Simulation summary

* Al6Co5Li (Cmmm, #65): r2SCAN meta-GGA interband ε2 (0.5 eV) 43, interband ε2 (0.75 eV) 26, interband ε2 (1 eV) 24, interband ε2 (1.25 eV) 22, interband ε2 (1.5 eV) 19, interband ε2 (2 eV) 13
* TiVFeRu (P4mm): r2SCAN meta-GGA interband ε2 (0.5 eV) 56, interband ε2 (0.75 eV) 34, interband ε2 (1 eV) 43, interband ε2 (1.25 eV) 40, interband ε2 (1.5 eV) 30, interband ε2 (2 eV) 29
* InSY2 (R-3m, #166): r2SCAN+rVV10 interband ε2 (3 eV) 7.4, interband ε2 (5 eV) 7.0
* Ru5Ti4Zn (P4/mmm, #123): r2SCAN meta-GGA interband ε2 (0.5 eV) 28, interband ε2 (0.75 eV) 16, interband ε2 (1 eV) 9.6, interband ε2 (1.25 eV) 12, interband ε2 (1.5 eV) 21, interband ε2 (2 eV) 31
* AlHf5Sn2 (I4/mcm, #140): r2SCAN meta-GGA interband ε2 (3 eV) 13, interband ε2 (5 eV) 9.9
* ZnSb (zinc monoantimonide) (Imm2, #44): r2SCAN+rVV10 interband ε2 (0.5 eV) 9.0, interband ε2 (0.75 eV) 11, interband ε2 (1 eV) 9.4, interband ε2 (1.25 eV) 6.4, interband ε2 (1.5 eV) 6.4, interband ε2 (2 eV) 5.0
* Ca2IrPd3Sn4 (P-4m2): r2SCAN meta-GGA interband ε2 (0.5 eV) 51, interband ε2 (0.75 eV) 46, interband ε2 (1 eV) 38, interband ε2 (1.25 eV) 33, interband ε2 (1.5 eV) 24, interband ε2 (2 eV) 12
* Sr3Pd4In2 (C2/m): r2SCAN meta-GGA interband ε2 (0.5 eV) 75, interband ε2 (0.75 eV) 47, interband ε2 (1 eV) 26, interband ε2 (1.25 eV) 14, interband ε2 (1.5 eV) 9.4, interband ε2 (2 eV) 7.9
* LaNi2Si3 (I4/mmm, #139): r2SCAN meta-GGA interband ε2 (3 eV) 13, interband ε2 (5 eV) 9.9
* HfMo3 (Immm, #71): r2SCAN meta-GGA interband ε2 (0.5 eV) 73, interband ε2 (0.75 eV) 58, interband ε2 (1 eV) 50, interband ε2 (1.25 eV) 46, interband ε2 (1.5 eV) 37, interband ε2 (2 eV) 31
* Au2Pd8Ta (C2/m, #12): r2SCAN meta-GGA interband ε2 (3 eV) 15, interband ε2 (5 eV) 5.7
* ordered In0.5Ga0.5Sn (P4/mmm, #123): r2SCAN meta-GGA interband ε2 (0.5 eV) 125, interband ε2 (0.75 eV) 50, interband ε2 (1 eV) 36, interband ε2 (1.25 eV) 31, interband ε2 (1.5 eV) 32, interband ε2 (2 eV) 23
* LaPdPtSr (Amm2, #38): r2SCAN meta-GGA interband ε2 (3 eV) 11, interband ε2 (5 eV) 6.1
* LaNiRuSi2 (I-4m2, #119): r2SCAN meta-GGA interband ε2 (0.5 eV) 37, interband ε2 (0.75 eV) 30, interband ε2 (1 eV) 28, interband ε2 (1.25 eV) 19, interband ε2 (1.5 eV) 17, interband ε2 (2 eV) 16
* Ba2Ge3Zn (P6_3/mmc, #194): r2SCAN meta-GGA interband ε2 (0.5 eV) 13, interband ε2 (0.75 eV) 9.6, interband ε2 (1 eV) 7.8, interband ε2 (1.25 eV) 17, interband ε2 (1.5 eV) 20, interband ε2 (2 eV) 17
* Sc2Pt2In (Immm): r2SCAN meta-GGA interband ε2 (3 eV) 11, interband ε2 (5 eV) 8.8